wurtzite CoO(0001) with 5.7 bridging OH per nm² (a model of cobalt's native oxide) versus amorphous SiO2 with 4.1 OH per nm², initial uptake of tricarbonyl(trimethylenemethane)ruthenium after the inhibitor acetylacetone (enol) (100 Pa; a full layer wherever it stays), p_precursor = 10 Pa / transition-state theory on r2SCAN+rVV10 (no better than guessing on published processes) (remark: this method missed its lab check on sticking probabilities; first steps on ideal surfaces, not a film's selectivity; one patch of a glass that a learned potential made; the limits are for a further step that takes 1 s or no time; the reference surface relaxed to a lower form; the slab has a lower form; this approach missed its lab check on selectivity; uptake on oxidised Co is rough) / lower limit of log10 of the uptake rate on oxidised Co over that on SiO2 (250 °C) -15.0 / lower limit of log10 of the uptake rate on oxidised Co over that on SiO2 (350 °C) -12.4 / upper limit of log10 of the uptake rate on oxidised Co over that on SiO2 (250 °C) -13.5 / upper limit of log10 of the uptake rate on oxidised Co over that on SiO2 (350 °C) -9.2